Computed values

Calculations on a thin film exposing the (100) face of Nb8V2Mo (thickness t ≈ 8 Å (ordered-cell indices), Ta substitution at the outermost V sites) with PBEsol yield a work function φ of 3.92 eV. Calculations on the (100) surface of CaIr2SiGe in P4/nmm (4.1 Å film) with PBEsol yield a work function φ of 4.12 eV. Calculations on a (110) slab of GaAlGe in No. 216 (thickness t = 8.8 Å) with r2SCAN (remark: doubtful) yield a work function φ of 4.43 eV. With optPBE-vdW, we obtain for a (11-20) slab of Cu2SnP2 in No. 164 (thickness t = 7.6 Å) a work function φ of 4.73 eV. With r2SCAN+rVV10, we obtain for a (111) slab of L12 TiIr3 in No. 221 (thickness t = 4.4 Å) a work function φ of 4.87 eV. With PBEsol, we obtain for a thin film exposing the (101) face of RhAuIn4 (thickness ≈ 7 Å, indexed as {111} in the underlying cubic cell, Ga substituted for the outermost In) a work function φ of 4.24 eV. With HSE06, we obtain for tellurium-site bismuth (Bi_Te) in a sheet of Pt3TeSe5 (1/4 substitution) (remark: doubtful) a work function φ of 5.85 eV. Calculations on a (110) slab of SnAu in No. 221 (thickness t = 14.8 Å) with HSE06 yield a work function φ of 4.35 eV. Calculations on a (110) slab of MnCo3B2 in No. 42 (thickness t = 3.6 Å) with r2SCAN yield a work function φ of 4.08 eV. Calculations on a (100) film of YTe2 (about 11 Å thick, with Se for the outermost Te) with PBEsol yield a work function φ of 5.62 eV. Calculations on the (010) surface of In2AlF6 in C2/m (7.2 Å film) with PBEsol (remark: doubtful) yield a work function φ of 5.67 eV. Calculations on a neutral indium vacancy defect (Vac_In) (5-fold site) in a sheet of In2SSeTe (periodic cell with 35 atoms) with LDA (remark: doubtful: the cells may differ in a second way, such as a distortion that only some of them made, so their differences needn't come from the stated change) yield a work function φ of 4.87 eV.